rhombohedral Ga5N2P2As (R3m), constrained to the Al5N2P2As lattice / HSE06 / theoretical bandgap energy 0.0 eV
Ru2Ni (C2/c) / PBEsol / aggregate shear-wave velocity V_S 3.454 km s⁻¹ / Debye temperature Θ_D from the average sound velocity 496.8 K